Computed values

DFT (r2SCAN) predicts that AlZrSiN (space group P63mc) has a density of 4.924 g/cm³, a mean distance to the nearest neighbour of 2.263 Å, a lattice constant a of 2.932 Å, a lattice constant c of 14.52 Å and a mean distance from the Zr site to its 3 nearest neighbours of 2.483 Å.
MACE-MPA-0 (machine-learned potential) predicts that MnNi5 (space group Cmmm) has a volume of 11 Å³/atom.
r2SCAN+D3(BJ) gives PtSeSO8 (space group Cm, no. 8) (-1.6% biaxial strain in the (010) plane) a lowest optical phonon at the zone centre (negative if imaginary) of 66.25 cm⁻¹.
r2SCAN+rVV10 predicts that PtCo4Pd (space group P2/m) has a magnetic moment of 1.3 μB/atom.
DFT (r2SCAN) predicts that In4GaP4Sb (space group Imm2) (remark: without LO-TO splitting) has a highest zone-center phonon of 333 cm-1.
hybrid DFT (HSE06) gives CaFI (space group P4/nmm, no. 129) a theoretical smallest direct gap of 5.602 eV.
DFT (r2SCAN) gives GaAlO3 (space group Cm, no. 8) a mean distance from the O site to its first shell of neighbours of 1.844 Å.
PET-OMAD-S (machine-learned potential) predicts that MgPb3S2Se2 (space group R-3m, no. 166) has a formation energy of -0.7 eV/atom.